{"formula": "ZnTiSb2O6", "sg": "Pc", "xc": "r2SCAN+rVV10", "average volume per atom [A^3/atom]": 13.3}
{"formula": "Hf6Ni2B", "sg": "P-62m", "case": "no spin", "xc": "r²SCAN", "mass density [g cm⁻³]": 12.74, "atomization energy per atom [eV per atom]": 6.22, "Fermi-level density of states [per eV per atom]": 0.915}
{"formula": "Ag4MnO3S", "sg": "No. 1", "xc": "r2SCAN+rVV10", "average volume per atom [A^3/atom]": 14.7}
{"formula": "strontium manganese phosphide SrMn2P2", "sg": "No. 164", "xc": "r2SCAN+rVV10", "E_f [eV per atom]": -0.98}
{"formula": "ScSbSe2", "sg": "P21/m", "xc": "r2SCAN+rVV10", "E_f [eV per atom]": -1.26}
{"formula": "gallium zirconium oxide Ga3ZrO6", "sg": "No. 14", "xc": "r²SCAN", "average volume per atom [A^3/atom]": 11.1}
{"formula": "zinc oxide Zn3O", "sg": "No. 187", "xc": "r²SCAN", "average volume per atom [A^3/atom]": 12.5}
{"formula": "V6ZnSn", "sg": "Pmma", "case": "no spin", "xc": "r²SCAN", "average volume per atom [A^3/atom]": 14.3}